r²SCAN+rVV10 predicts that the band of the Si-O stretch of OH bonded to Hf and Si (one mode per cell) at the reacting site after the step O-HfCl3* + H2O2 → O-HfCl2(OOH)* + HCl (earlier: HfCl4 binds at O-H and loses Cl as HCl) on SiO₂(101) (α-cristobalite, 4.9 single silanols/nm²) (A_cell = 1.6 nm²) (remark: the product may have lower forms) has an average length of the bonds undergoing the stretching vibration of 1.679 Å and a bond-parallel Cartesian force constant k_∥ between the two bonded atoms of 18.4 eV/Å².